Simulation summary

[HSE06] ScIrRh6 (Fm-3m), Lu substituting for Sc, 1 in 4: DOS near EF (about ±0.4 eV) = 0.616 states/eV per atom
[rev-vdW-DF2] LaPtGe2 (Cmcm): DOS near EF (about ±0.4 eV) = 0.395 states/eV per atom
[HSE06] Zr3Pd3NiAs4 (Pm), neutral Ni-on-Zr antisite (next to 5 As, 1 Ni and 4 Pd), 33-atom cell: DOS near EF (about ±0.4 eV) = 0.284 states/eV per atom
[TASK] Mg4TiIn (Amm2): DOS near EF (about ±0.4 eV) = 0.458 states/eV per atom, spin polarization P close to the Fermi level = 17.57 %, highest spin moment of any atom = 1.794 Bohr magnetons
[HSE12s] 4H-Ag (P63/mmc), Bi on a lattice site (Bi_Ag) (site 1 of 2), 1 in 48: DOS near EF (about ±0.4 eV) = 0.232 states/eV per atom
[BEEF-vdW] Ca2Pt4Al3Si (P-4m2), Ga replacing Al (Ga_Al) (5-fold site), 1 in 12: DOS near EF (about ±0.4 eV) = 0.485 states/eV per atom
[HSE06] Y3In4 (R-3), neutral In monovacancy (V_In) (8-fold site), 28-atom cell: DOS near EF (about ±0.4 eV) = 0.546 states/eV per atom
[BEEF-vdW] orthorhombic PtSi (Pnma): DOS near EF (about ±0.4 eV) = 0.255 states/eV per atom
[r2SCAN] SrAg8Ga4 (C2/m), neutral Ga vacancy, 26-atom cell: DOS near EF (about ±0.4 eV) = 0.319 states/eV per atom
[rev-vdW-DF2] SrCuAs (P-6m2): DOS near EF (about ±0.4 eV) = 0.247 states/eV per atom
[r2SCAN] MnFe3Co3 (Fmm2), Pt replacing Fe (Pt_Fe) (site 1 of 3), 8.33% Pt: DOS near EF (about ±0.4 eV) = 0.686 states/eV per atom, spin polarization P close to the Fermi level = -26.73 %, cell spin magnetic moment = 63.98 Bohr magnetons, highest spin moment of any atom = 2.921 Bohr magnetons
[HSE12] Ir3Rh2Cu2 (Imm2): DOS near EF (about ±0.4 eV) = 0.655 states/eV per atom
[r2SCAN+SOC] La3Pd4Ge4 (C2/m): DOS near EF (about ±0.4 eV) = 0.614 states/eV per atom
[r2SCAN] FeSi-type PdAl, Co replacing Pd (Co_Pd), 1 in 16: DOS near EF (about ±0.4 eV) = 0.322 states/eV per atom
[PBEsol] V15Ru (Pm-3m), neutral vanadium monovacancy (v_V) (site 3 of 4), 32-atom cell: DOS near EF (about ±0.4 eV) = 1.366 states/eV per atom
[SOGGA] Co3ZnC (Pm-3m), Cd substituting for Zn, 12.5% Cd: DOS near EF (about ±0.4 eV) = 0.997 states/eV per atom, spin polarization P close to the Fermi level = -28.53 %, cell spin magnetic moment = 8.108 Bohr magnetons, highest spin moment of any atom = 0.372 Bohr magnetons